Calculated properties

calcium orthotellurate [R3] by r2SCAN -> elastic tensor component C15 11.1 GPa